| formula | space group | system | theory | remark | result |
|---|---|---|---|---|---|
| sarabauite CaO$_{10}$S$_6$Sb$_{10}$ | - | Sn$_{Sb}$ defect, 8f lattice site located at 0.23, 0.41, 0.13 | r2SCAN with HSE06 band edges | further charges may be stable; The perfect crystal gains by a distortion that a defect or a carrier set off in another calculation, so it is probably unstable at 0 K, and these numbers are for the undistorted form | transition level above valence band (+1/-1) 0.84 eV; transition level below conduction band (+1/-1) 1.67 eV |
| TeSe5 | C2 | Br on Se's site, site 4c at 0.11 0.61 0.34 | r2SCAN+rVV10 with HSE06 band edges | - | transition level above valence band (+1/0) 0.71 eV; transition level below conduction band (+1/0) 0.67 eV; transition level above valence band (0/-1) 0.85 eV; transition level below conduction band (0/-1) 0.53 eV |
| orthorhombic O$_{12}$W$_3$Y$_2$ | Pbcn | V$_{O}$ defect, 8d: 0.24, 0.18, 0.48 | r2SCAN with HSE06 band edges | - | transition level above valence band (+2/0) 3.59 eV; transition level below conduction band (+2/0) 2.57 eV; transition level above valence band (0/-1) 5.88 eV; transition level below conduction band (0/-1) 0.28 eV |
| CaC2 | I4/mmm | N on C's site | HSE06 | - | transition level above valence band (+1/0) 2.54 eV; transition level below conduction band (+1/0) 0.07 eV |
| BeSeO$_3$·H$_2$O | P2$_1$2$_1$2$_1$ | V$_{O}$ defect, Wyck. 4a, frac. coords. 0.23 0.42 0.14 | HSE06 | further charges may be stable | transition level above valence band (+2/0) 2.64 eV; transition level below conduction band (+2/0) 3.93 eV |
| Bi$_{10}$O$_{24}$Se$_3$ | C2 | H$_{i}$ defect | r2SCAN with HSE06 band edges | - | transition level above valence band (+1/-1) 1.83 eV; transition level below conduction band (+1/-1) 2.07 eV |
| BaZrN2 | P4/nmm | La on Ba's site | HSE06 | - | transition level above valence band (+1/0) 2.07 eV; transition level below conduction band (+1/0) 0.00 eV |
| Ba$_4$O$_{10}$PtTi$_2$ | Cmce | N$_{O}$ defect, 16g site at (0.23, 0.11, 0.96) | HSE06 | - | transition level above valence band (+1/0) 0.92 eV; transition level below conduction band (+1/0) 2.78 eV; transition level above valence band (0/-1) 1.71 eV; transition level below conduction band (0/-1) 1.99 eV |
| N$_2$OSi$_2$ | Cmc2$_1$ | V$_{N}$ defect | HSE06 | v_N can rearrange into a lower defect; at or just beyond a band edge in HSE06 | transition level above valence band (-2/-3) 6.73 eV; transition level below conduction band (-2/-3) -0.12 eV |
| LuO$_6$Y$_3$ | C2 | Y$_{i}$ defect | DD-RSH-CAM | further charges may be stable | transition level above valence band (+3/+2) 5.00 eV; transition level below conduction band (+3/+2) 2.03 eV; transition level above valence band (+2/0) 5.60 eV; transition level below conduction band (+2/0) 1.42 eV; transition level above valence band (0/-2) 6.21 eV; transition level below conduction band (0/-2) 0.82 eV |
| CdCu$_2$GeSe$_2$Te$_2$ | Fmm2 | H$_{i}$ defect | r2SCAN+rVV10 with HSE06 band edges | - | transition level above valence band (+1/0) 0.59 eV; transition level below conduction band (+1/0) 0.02 eV |
| 4H-SiC | P63mc | B on C's site next to a vacancy of C | HSE06 | at or just beyond a band edge in HSE06 | transition level above valence band (-1/-2) 3.16 eV; transition level below conduction band (-1/-2) -0.02 eV |
| GeMg$_2$N$_4$Si | Pmn2$_1$ | V$_{Si}$ defect | HSE06 | further charges may be stable | transition level above valence band (+4/+3) 0.11 eV; transition level below conduction band (+4/+3) 3.86 eV; transition level above valence band (+3/+2) 0.30 eV; transition level below conduction band (+3/+2) 3.67 eV; transition level above valence band (+2/+1) 1.06 eV; transition level below conduction band (+2/+1) 2.91 eV |
| LiNbO3-type ZnSnO3 | R3c | Pm on Zn's site | r2SCAN with HSE06 band edges | 4f levels left out | transition level above valence band (+1/0) 3.13 eV; transition level below conduction band (+1/0) 0.01 eV |
| OI-HfO$_2$ | - | V$_{O}$ defect, 8c position, (x, y, z) = (0.0, 0.02, 0.74) | r2SCAN with HSE06 band edges | further charges may be stable | transition level above valence band (-1/-2) 5.66 eV; transition level below conduction band (-1/-2) 0.31 eV |
| O$_4$SrY$_2$ | Cmcm | Cl$_{O}$ defect, 4c position, (x, y, z) = (0, 0.45, 0.25) | HSE06 | - | transition level above valence band (+1/0) 4.67 eV; transition level below conduction band (+1/0) 0.03 eV |